Simulation summary

[DFT-r2SCAN] Fe2Rh [P4/mmm]: λ at the reflectance dip = 690 nm, dip reflectivity R_dip = 52 %
[DFT-r2SCAN] CaGa2Al6 [P4/mmm]: λ at the reflectance dip = 700 nm, dip reflectivity R_dip = 70 %
[DFT-r2SCAN] Y5Sn2Si2 [Cmce]: λ at the reflectance dip = 450 nm, dip reflectivity R_dip = 38 %
[DFT-r2SCAN] Ca2Ni2In [Immm]: λ at the reflectance dip = 520 nm, dip reflectivity R_dip = 50 %